Simulation summary

Within ωB97M-V//r²SCAN+rVV10, the ligand transfer F* + SnCl4 → Cl* + SnFCl3, which hands Cl to a top Si atom (originally bonded to 3 O and 1 F) on α-cristobalite SiO2(101) at a surface fluorine density of 4.9 nm⁻² (1.63 nm² cell) (remark: r2SCAN+rVV10 missed its lab check on barriers) is found to have an activation energy from the adsorbed state of 1.57 eV, an energy of the TS referenced to the separated reactants of 1.17 eV, a reverse barrier from the adsorbed products of 0.77 eV and an E_a,overall (largest rise from any state to a later one, incl. desorption) of 1.57 eV.